Calculated properties

tetragonal FeGa (space group P4/mmm), (101) surface, slab: large; RPBE; RPBE-calculated fluorine adsorption energy ΔE_F* -0.14 eV
trigonal Ru$_{3}$Rh (space group P$\bar{3}$m1), (0001) surface, slab: large; RPBE; RPBE-calculated fluorine adsorption energy ΔE_F* -0.08 eV